Formula	Symmetry	Case	Functional	Work function φ [eV]	expt.
Sc2NiIrAl4	Amm2	(102) surface, ending in Sc over Al	r²SCAN	3.9	-
SrCa3Al8	R3m	(0001)-oriented surface, terminated by half a plane of Al, with Ca and 3 Al beneath	r²SCAN	2.8	-
PtSbS	P213	(210) surface, ending in S over S and 2 Pt	r²SCAN	4.9	-
Cu3SiO4	I-42m	(114)-oriented surface, terminated by half a plane of Cu, with 2 O beneath	r²SCAN	5.8	-
W2FeB2	P4/mbm	(110) surface, ending in half a plane of B over W	r²SCAN	4.7	-
ScRu2Al	P4/mmm	(100)-oriented surface, RuAl-terminated, with ScRu beneath	r²SCAN	4.7	-
Nb5Ga	Cmmm	(110)-oriented surface, Ga-terminated, with Nb beneath	r²SCAN	4.4	-
V12O29	C2/m	(100)-oriented surface, terminated by half a plane of O, with O and O beneath	r²SCAN	7.4	-
Ca4Rh3H12	Im-3m	(211)-oriented surface, H-terminated, with half a plane of H and Ca2RhH2 beneath	r²SCAN	2.7	-
MgCu4Sn-type YMgNi4	-	(100)-oriented surface, terminated by 2 Ni, with Y beneath	r²SCAN	4.2	-
h-zirconium ruthenium phosphide	-	(0001)-oriented surface, Zr3P-terminated, with Ru3P2 beneath	r²SCAN	4.1	-
NbFe6Al5	Immm	(011) surface, ending in Al over Fe, Al and Fe	r²SCAN	4.2	-
CaZn2Al2	I4/mmm	(101) surface, ending in half a plane of Ca over Al	r²SCAN	3.4	-
NiSnTe	Pmn21	(011) surface, ending in half a plane of Te over Te and 2 Ni	r²SCAN	4.8	-
WRh3	P63/mmc	(10-11) surface, ending in WRh over 2 Rh	r²SCAN	4.6	-
Mg4Ag3	I4/mmm	(103)-oriented surface, Ag-terminated, with Mg, Mg, Ag and Mg beneath	r²SCAN	3.9	-
rock-salt LaSe	Fm-3m	(100) surface, ending in LaSe over LaSe	r²SCAN+rVV10	2.4	-
pentlandite-type Co8RhS8	-	(111)-oriented surface, Co-terminated, with 4 S beneath	r²SCAN	4.5	-
Mn3GaN	Pm-3m	(100) surface, ending in MnGa over Mn2N	r²SCAN	4.3	-
full-Heusler Ni2NbGa	-	(100)-oriented surface, NbGa-terminated, with 2 Ni beneath	r²SCAN	4.0	-
Pd5SnP	P4/mmm	(100)-oriented surface, Pd3P-terminated, with Pd2Sn beneath	r²SCAN	4.8	-
La3TiBi5	P63/mcm	(10-11) surface, ending in LaBi over Bi	r²SCAN+rVV10	3.7	-
MoN (molybdenum mononitride)	Pnma	(100)-oriented surface, N-terminated, with 2 Mo beneath	r²SCAN	5.6	MoN (phase not stated): work function = 5.33 eV (capacitor top electrode material)
La2MgPd2	P4/mbm	(100)-oriented surface, Pd-terminated, with La beneath	r²SCAN	3.1	-
Ni3AuSi6	R-3m	(10-11)-oriented surface, Si-terminated, with Au beneath	r²SCAN	4.8	-
Ba6O5F	C2/m	(001)-oriented surface, terminated by half a plane of Ba, with 3 O beneath	r²SCAN	2.5	-
Zr3Ru4Sb	R-3m	(10-11)-oriented surface, Sb-terminated, with Ru beneath	r²SCAN	4.1	-
Ca3YV4O12	Pm	(010)-oriented surface, Ca2O2-terminated, with 2 O beneath	r²SCAN	2.3	-
Nb2O3F3	R-3m	(10-11)-oriented surface, terminated by half a plane of OF2, with Nb beneath	r²SCAN	5.0	-
YbPdSn	P-62m	(11-21)-oriented surface, terminated by Pd0.5Sn (out of PdSn), with Yb beneath	r²SCAN	4.0	-
antiperovskite Yb3SnO	-	(111)-oriented surface, terminated by half a plane of O, with Yb3Sn beneath	r²SCAN	3.5	-
CuSi64	R-3m	(11-20) surface, ending in 16 Si over CuSi16	r²SCAN	5.0	-